Calculated properties

Calculations on the gas-phase protolysis NbCl5 + HBr → NbBrCl4 + HCl with ωB97X-D3(BJ) yield a Nb-Br distance (new bond, first product) of 2.40 Å, a Nb-Br Mayer BO (bond formed, product 1) of 1.17, a net atomic charge of Nb in the first product by Hirshfeld partitioning of 0.71 e, a H-Cl distance (new bond, second product) of 1.28 Å and a Mayer bond order of the second product's new hydrogen–chlorine bond of 0.99.